Computed values

crystal & symmetry & case & method & remark & result \\
\hline
scandium trialuminide & - & (112)-oriented surface, L12 structure, unreconstructed, vicinal to (111), second lowest-energy edge termination in PBEsol at midway chemical potentials, whose least coordinated atom is Al with 7 neighbours, with 0.33 fewer Sc atoms per period than the crystal and its terraces would have & LDA on rescaled PBEsol geometries & not checked against measurements & surface energy per unit area (chemical potentials midway between the pure elements' limits) 1.73 J m⁻² \\
Sm-doped polar orthorhombic HfO$_2$ (Pca2₁) with Sm on 6.25% of cation sites and charge-compensating vacancies on 1.56% of O sites & - & zero pressure, one Hf$_{30}$Sm$_2$O$_{63}$ SQS & GGA-PBEsol & not checked against measurements & bulk modulus (Voigt–Reuss–Hill average) 208 GPa; G$_{VRH}$ 102 GPa \\
bare W(110) surface & - & ordered monolayer of the thiol C11H24OS (R-SH → RS* + ½ H2, R = 11-hydroxyundecyl), 2-molecule cell, 4.04 molecules/nm² & rev-vdW-DF2 & this kind of calculation missed its lab check; such tilts were far too large & average cant angle of the tails, measured from the surface normal 46.5 deg \\
alpha-quartz silica & - & Os incorporated on the Si sublattice ($\mathrm{Os_{Si}}$), N↑ − N↓ equivalent to 1 μB at q = +1 and 0 μB at q = 0 & HSE & the spin is unsure; such values missed their lab check & lattice relaxation energy in charge state +1, starting from the relaxed structure of charge state 0 1.11 eV; HR factor, q = +1, starting at the q = 0 geometry 37; 1D effective phonon energy ħΩ, charge +1, +1/0 CCD 22 meV; lattice relaxation energy in charge state 0, starting from the relaxed structure of charge state +1 1.15 eV; HR factor, q = 0, starting at the q = +1 geometry 32; 1D effective phonon energy ħΩ, charge 0, +1/0 CCD 28 meV \\
nickel disilicide & - & (553)-oriented surface, CaF₂ structure, non-reconstructed, cut off-axis from (111), complete Si–Ni–Si sandwich atop each terrace, step-edge termination of minimum PBEsol energy midway between the Si-rich and Ni-rich limits, fewest neighbors on Ni (6), no excess of either element & r²SCAN+rVV10 on rescaled PBEsol geometries & not checked against measurements & surface energy per unit area 1.43 J m⁻² \\
H adatom on Ag(111) & - & - & GGA-PBEsol & the same calculation in r2SCAN+rVV10 missed its lab check on barriers & activation energy for adatom hopping along the easiest direction 0.119 eV \\
(100) face of silicon, 2×1 reconstructed and covered with one hydrogen per dimer atom, after gaining 2.5 HCl units per square nanometer & - & recoil ejection of Cl from the surface, outermost Cl atom with 1 Cl-Si bond to the surface, recoil along the outward surface normal, 1.18 nm² cell, 0 K & r²SCAN & this method missed its lab check on differences between elements' cohesive energies & unrelaxed removal energy of neutral Cl (all atoms fixed) 4.50 eV \\
gas-phase reaction Sn(NEt2)4 + H2S → Sn(NEt2)3(SH) + HNEt2 & - & - & ωB97M-V//PBE0-D3(BJ) & not checked against measurements; the reactants first form a complex; the barrier from the reactants' complex may be much higher & Δ‡H (one step, 298 K, from separated reactants) -0.7 kJ mol⁻¹; Gibbs free energy of activation at 298 K and 1 bar (one step, relative to separated reactants) 47 kJ mol⁻¹; Gibbs free energy of activation at 500 K and 1 bar (one step, relative to separated reactants) 80 kJ mol⁻¹; Gibbs free energy of activation at 700 K and 1 bar (one step, relative to separated reactants) 112 kJ mol⁻¹ \\
non-crystalline InGaZnO$_4$ carrying 6.9 OH per nm² of surface & - & Cl atom (bonded to Si; accepting 2 H bonds from O; one of 2 alike) of intact adsorbed Si2Cl6, at a coverage of 0.86/nm² & r²SCAN ΔSCF on r²SCAN+rVV10 geometries & its lab check passed, but had no case like this; one small patch, and a learned potential made the glass; the surface is metastable, as it has a lower form; at best metastable, as a reacted form is lower; a bond of the surface opens & Cl 2p3/2 core-electron binding energy (CEBE) from the adsorbate-free substrate's vacuum level on a scale anchored to one measured line 203.40 eV \\
alpha-calcium fluoride & - & As incorporated on the F sublattice ($\mathrm{As_{F}}$) & HSE & - & shortest As–Ca bond length, q = -1 2.60 Å; off-center displacement of As (charge state -1) 0.46 Å; shortest As–Ca bond length, q = -2 2.59 Å; off-center displacement of As (charge state -2) 0.91 Å \\
ClF3 adsorbed on Ir(111), with a quarter layer of O in fcc hollows (2×2) & - & coverage 0.98 per nm², intact & r²SCAN+rVV10 & partly dissociated, with a bond stretched by over 18%; at best metastable, as a reacted form is lower in r2SCAN+rVV10 & sum of the net atomic Bader charges over the adsorbate -0.21 e; adsorbate-induced work function change 0.21 eV \\
gas-phase dissociative ionization e⁻ + As(tBu)Cl2 → As(tBu)Cl⁺ + Cl + 2 e⁻ & - & - & PBE0-D3(BJ)//ωB97X-D3(BJ) & not checked against measurements & minimum energy thermochemically required for the reaction at 0 K 11.12 eV \\
copper dialuminide & I4/mcm & freestanding 0.99-nm-thick (110)-oriented thin film, 9-atomic-layer slab with two Al-terminated surfaces, each cleaved 1.35 Å above the underlying Al layer, top side carrying an ordered N adlayer of 4.9 × 10¹⁴ atoms/cm² & RPBE on rescaled r²SCAN geometries & this method missed its lab check on elements' work functions & WF (avg. of top and bottom faces) 4.32 eV \\
HfO$_2$ + 6.25 at.% Al (cation basis), orthorhombic Pbca, antipolar, with 1.56% of O sites empty to balance the dopant charge & - & 0% biaxial strain relative to the polar phase's (111) plane, lowest-energy orientation for this phase, one Hf$_{30}$Al$_2$O$_{63}$ SQS cell & DFT-LDA & not checked against measurements & relative energy with respect to the ferroelectric Pca2_1 film -3.7 meV per formula unit \\
Hf$_{0.5}$Zr$_{0.5}$O$_2$:Al,Ce (P21/c monoclinic), Al on 12.5% and Ce on 6.25% of cation sites, compensating vacancies on 3.12% of O sites & - & zero pressure, one Hf$_{13}$Zr$_{13}$Al$_4$Ce$_2$O$_{62}$ SQS & HSE & not checked against measurements & shortest pseudocubic lattice parameter 5.115 Å; intermediate pseudocubic lattice parameter 5.139 Å; long-axis lattice parameter of the pseudocubic cell 5.309 Å \\
*MoF5 + *SiI3 → *MoF4 + *SiFI3 on Si-terminated Mo3Si(110) & - & - & harmonic transition-state theory on rev-vdW-DF2 & this method missed its lab check on barriers; a bond is so stretched that an adsorbate may be little more than its pieces & log10 of the backward rate constant in site⁻¹ s⁻¹ at 300 °C and unit coverages -5.2 \\